ScYAl2N4 (space group P2/m) was studied in MACE-MPA-0+D3(BJ) (machine-learned potential), where its B_0 equals 222 GPa.